DFT results

amorphous Ge–Sb–Te (22 at.% Ge, 29 at.% Sb and 49 at.% Te)
functional: r2SCAN with HSE06's shift
remark: a learned potential made the glass; this method failed a lab check: Tauc gap, between like materials
theoretical Tauc gap: 0.473 eV